Computed values

When the reaction Zr(cyclo[CCHCHCHCH])CpCl2* → ZrCpCl2* + cyclo[CCHCHCHCH]* on Al-terminated D023-ZrAl3(110) is calculated with rev-vdW-DF2, the stretched Zr-C bond length in the TS geometry (bond breaking) is 3.47 Å, the ν‡ (magnitude of the imaginary frequency, fixed slab) is 64 cm^-1, the transition-state net Bader charge of the adsorbate is -1.79 e and the ZPE difference between transition state and initial state is -0.02 eV.